Computed values

Crystal & Symmetry & Case & Theory & Result \\
\hline
CdHgS$_2$ & R3m, no. 160 & pressure: 3 GPa & HSE06 & lattice constant a 4.115 Å; lattice constant c 40.24 Å; density 6.368 g/cm³; mean distance to the nearest neighbour 2.517 Å; shortest distance from Cd to its first shell of neighbours 2.512 Å; longest distance from Cd to its first shell of neighbours 2.514 Å \\
Cu$_2$TeCl$_6$ & R$\bar{3}$, no. 148 & - & LDA & electron effective mass 0.68 m_e \\